First-principles data

With DFT-r2SCAN, we obtain for the (10-12) face of corundum-type Mg4Nb2O9 a specific surface energy of 1.2 J/m2.
Calculations on the (001) surface of Sr3AlSb3 (space group Cmce) with r2SCAN+rVV10 yield a specific surface energy of 0.5 J/m2.
With r2SCAN+rVV10, we obtain for the (10-10) face of AlC2Zr3 MAX phase (space group P63/mmc) a specific surface energy of 2.1 J/m2.
Calculations on the (0 1 1) face of Bi3InO16Ta4 (space group P2) with DFT-r2SCAN yield a specific surface energy of 0.9 J/m2.
Calculations on the (0 1 0) face of OsSbSe (space group P21/c) with r2SCAN+rVV10 yield a specific surface energy of 1.4 J/m2.
With DFT-r2SCAN, we obtain for the (1 0 3) face of GaMg2Pt2 (space group Immm) a specific surface energy of 1.2 J/m2.
Calculations on the (110) surface of Zr2Co2Pb (space group P4/mbm) with DFT-r2SCAN yield a specific surface energy of 1.6 J/m2.
Calculations on the (1 0 1) face of Cs3IO5 (space group Cmcm) with DFT-r2SCAN yield a specific surface energy of 0.3 J/m2.
Calculations on the (101) surface of Pt2Si (space group I4/mmm) with DFT-r2SCAN yield a specific surface energy of 1.4 J/m2.
Calculations on the (1 0 2) face of MnMoNb4 (space group P4/mmm) (treated as non-magnetic) with DFT-r2SCAN yield a specific surface energy of 2.7 J/m2.
Calculations on the (11-21) face of Cd4MgSe5 (space group P3m1) with DFT-r2SCAN yield a specific surface energy of 0.4 J/m2.
With DFT-r2SCAN, we obtain for the (1 0 5) face of B2Co2Th (space group I4/mmm) (treated as non-magnetic) a specific surface energy of 2.2 J/m2.
Calculations on the (1 0 0) face of B1 CaTe with DFT-r2SCAN yield a specific surface energy of 0.3 J/m2.
With DFT-r2SCAN, we obtain for the (01-15) face of MgO6Ti2Zn (space group R3) a specific surface energy of 1.2 J/m2.
Calculations on the (1 1 2) face of In2PPt8 (space group P4/mmm) with DFT-r2SCAN yield a specific surface energy of 1.5 J/m2.
Calculations on the (103) surface of CaNi5Si2 (space group Immm) (no spin) with DFT-r2SCAN yield a specific surface energy of 1.6 J/m2.
With r2SCAN+rVV10, we obtain for the (0 4 1) face of Ba2NaO (space group Cmme) a specific surface energy of 0.3 J/m2.
Calculations on the (01-15) surface of CdGaSbS (space group R3m) with r2SCAN+rVV10 (remark: may be polar) yield a specific surface energy of 0.8 J/m2.
With DFT-r2SCAN, we obtain for the (01-18) face of MgRh4Sc3 (space group R-3m) a specific surface energy of 1.9 J/m2.
With r2SCAN+rVV10, we obtain for the (1 1 2) face of HoIn5Ni (space group P4/mmm) (treated as non-magnetic) a specific surface energy of 0.9 J/m2.
Calculations on the (0 1 0) face of AlCl5I2 (space group Pmn21) with r2SCAN+rVV10 yield a specific surface energy of 0.1 J/m2.
With r2SCAN+rVV10, we obtain for the (0 1 0) face of Bi2MgPb2 (space group Cmc21) a specific surface energy of 0.4 J/m2.
Calculations on the (0 1 -1) face of Ag2CdGa2Se8Zn3 (space group P1) with DFT-r2SCAN yield a specific surface energy of 0.3 J/m2.
With r2SCAN+rVV10, we obtain for the (2 1 1) face of OsTa8 (space group I4/mmm) a specific surface energy of 3.4 J/m2.
Calculations on the (001) surface of Sc3Cu4Si4 (space group Immm) with DFT-PBEsol yield a specific surface energy of 1.9 J/m2.
Calculations on the (1 1 0) face of B4Co4Gd (space group P42/nmc) with DFT-r2SCAN yield a specific surface energy of 2.3 J/m2.
Calculations on the (211) surface of La3In4Ge (space group I4/mcm) with r2SCAN+rVV10 yield a specific surface energy of 1.1 J/m2.
Calculations on the (11-22) surface of LaTiSbO6 (space group P312) with DFT-r2SCAN yield a specific surface energy of 1.0 J/m2.
Calculations on the (102) surface of V2SiO5 (space group I41/amd) with DFT-r2SCAN (remark: may be polar) yield a specific surface energy of 1.6 J/m2.
Calculations on the (111) surface of RhIrIn2 (space group Fm-3m) with DFT-r2SCAN yield a specific surface energy of 1.4 J/m2.
With r2SCAN+rVV10, we obtain for the (1 1 1) face of In5Te (space group Cm) (remark: perhaps lowered by a distortion) a specific surface energy of 0.3 J/m2.
With DFT-r2SCAN, we obtain for the (2 0 -1) face of AsGe2Hg2P3 (space group C2) a specific surface energy of 0.6 J/m2.